We ran transition-state theory on r²SCAN+rVV10 on the etch step (*O)3SiF + COF2(g) → (*O)2SiF2 + *OCOF (COF2 breaking the Si-O back bond) on (101) surface of α-cristobalite SiO₂ with 4.9 fluorine atoms per square nanometer (simulation box with 1.63 nm² in-plane area) (remark: this method missed its lab check on barriers) and found that its base-10 logarithm of the reaction rate in s⁻¹ per unoccupied site, starting from the gaseous reactant at 1 Torr and 25 °C is -26.3, its base-10 logarithm of the reaction rate in s⁻¹ per unoccupied site, starting from the gaseous reactant at 1 Torr and 250 °C is -14.7, its base-10 logarithm of the reaction rate in s⁻¹ per unoccupied site, starting from the gaseous reactant at 1 Torr and 600 °C is -8.3, its log10 of the elementary-step rate constant in s⁻¹ from the adsorbed state at T = 25 °C is -20.7, its log10 of the elementary-step rate constant in s⁻¹ from the adsorbed state at T = 250 °C is -7.3 and its log10 of the elementary-step rate constant in s⁻¹ from the adsorbed state at T = 600 °C is -0.1.
We ran transition-state theory on rev-vdW-DF2//r²SCAN+rVV10 on the etch step (*Si)2(*SiCl)SiCl + HCl(g) → (*Si)2SiCl2 + *SiHCl (HCl breaking the Si-Si dimer bond; doped with P; P in place of a subsurface Si, two bonds from the site) on chlorine-passivated Si(100)-2×1 surface with one chlorine atom on each dimer atom (simulation box with 1.18 nm² in-plane area) (remark: r2SCAN+rVV10 missed its lab check on barriers; a state is metallic, and so sensitive to the k-mesh; for very heavy doping, and the dopant's effect is uncertain by about 0.1 eV) and found that its base-10 logarithm of the reaction rate in s⁻¹ per unoccupied site, starting from the gaseous reactant at 1 Torr and 25 °C is -19.7, its base-10 logarithm of the reaction rate in s⁻¹ per unoccupied site, starting from the gaseous reactant at 1 Torr and 250 °C is -10.0, its base-10 logarithm of the reaction rate in s⁻¹ per unoccupied site, starting from the gaseous reactant at 1 Torr and 600 °C is -4.7 and its log10 of the elementary-step rate constant in s⁻¹ from the adsorbed state at T = 25 °C is -13.7.